CrMoF6 (R-3), at 600 K
functional: r2SCAN+U
frequency at 50% cumulative lattice thermal conductivity: 67 cm^-1
frequency at 90% cumulative lattice thermal conductivity: 202 cm^-1